Task: estimate the rev-vdW-DF2 result for a (001)-oriented δ-TiN surface (14.9 Å slab) (remark: doubtful: it includes the strain energy of another functional's geometry).
Answer: surface energy 1.7 J/m2

Q: What does PBE give for Si substituting for Al in AgPdAl2 (Fm-3m) (6.25% Si)?
A: The density of states within about 0.4 eV of the Fermi level is 0.235 states/eV per atom.